We ran DFT-r2SCAN on a neutral Rh vacancy (11-fold site) in Rh3Al4 (space group R-3m) (28-atom cell, Rh-rich growth conditions) and found that its formation enthalpy is 2.25 eV.
We ran r2SCAN+rVV10 on neutral antisite Ga on the In sublattice (site 1 of 2) in In2GaAl3Sb6 (space group Pm) (pure-element reservoirs, 24-atom supercell) (remark: doubtful: it includes the strain energy of another functional's geometry) and found that its formation enthalpy is 0.07 eV.
We ran MACE-MPA-0 (machine-learned potential) on a neutral C vacancy (site 2 of 3) in Hf4VC5 (space group R-3m) (pure-element reservoirs, 30-atom supercell) and found that its formation enthalpy is -0.08 eV.
When a neutral W-on-Rh antisite (site 2 of 3) in WRh3 (space group C2/m) (32-atom cell, Rh-rich) is calculated with DFT-HSE06 (remark: doubtful: it includes the strain energy of another functional's geometry), the formation enthalpy is 2.33 eV.
When a neutral Mo vacancy in TaW5Mo2 (space group I4/mmm) (pure-element reservoirs, 32-atom supercell) is calculated with r2SCAN+SOC, the formation enthalpy is 4.31 eV.
We ran PET-OMat-S (machine-learned potential) on neutral antisite Lu on the La sublattice (site 2 of 2) in La2YLu3O9 (space group P3m1) (pure-element reservoirs, 60-atom supercell) and found that its formation enthalpy is -1.12 eV.
When a neutral Al vacancy (site 1 of 3) in WAl3 (space group Pmm2) (32-atom cell, Al-rich growth conditions) is calculated with DFT-PBEsol, the formation enthalpy is 1.23 eV.
When a neutral Y vacancy in Y2Ir4RhB4 (space group Fmmm) (33-atom cell, from the pure elements) is calculated with MACE-MPA-0 (machine-learned potential), the formation enthalpy is 3.35 eV.
When a neutral Mo vacancy (next to 2 Mo and 6 V) in V2Mo3 (space group R-3m) (35-atom cell, Mo-rich growth conditions) is calculated with PET-MAD-S 1.6 (machine-learned potential), the formation enthalpy is 3.56 eV.
When a neutral Mg vacancy (next to 4 In and 4 Mg) in Ca3Mg3In8 (space group C2/m) (28-atom cell, from the pure elements) is calculated with optB88-vdW (remark: doubtful: it includes the strain energy of another functional's geometry), the formation enthalpy is 0.45 eV.
When neutral antisite Ge on the Se sublattice (3-fold site) in Pd4GeSe8 (space group I-4m2) (pure-element reservoirs, 26-atom supercell) is calculated with DFT-PBEsol, the formation enthalpy is 0.09 eV.
When a neutral As vacancy (site 2 of 5) in Ga3Al3As5Sb (space group Pm) (pure-element reservoirs, 24-atom supercell) is calculated with r2SCAN+rVV10, the formation enthalpy is 3.48 eV.